DFT results

* Cl-terminated Si(100)-(2×1) (one Cl per dimer atom) vs. a-SiO₂ (4.1 OH/nm²), initial uptake of AsH3 with no inhibitor, p_precursor = 10 Pa: transition-state theory on optB88-vdW//r²SCAN+rVV10 (no better than guessing on published processes) (remark: r2SCAN+rVV10 missed its lab check on sticking probabilities; first steps on ideal surfaces, not a film's selectivity; one patch of a glass that a learned potential made; the limits are for a further step that takes 1 s or no time; the slab has a lower form; this approach missed its lab check on selectivity) lower-limit uptake-rate ratio of chlorine-passivated silicon to SiO₂ at 400 °C (log10 scale) 5.2, lower-limit uptake-rate ratio of chlorine-passivated silicon to SiO₂ at 500 °C (log10 scale) 4.5, lower-limit uptake-rate ratio of chlorine-passivated silicon to SiO₂ at 600 °C (log10 scale) 3.9, upper-bound log10 relative uptake rate on Cl-passivated Si with respect to SiO₂ at 400 °C 7.2, upper-bound log10 relative uptake rate on Cl-passivated Si with respect to SiO₂ at 500 °C 6.2, upper-bound log10 relative uptake rate on Cl-passivated Si with respect to SiO₂ at 600 °C 5.4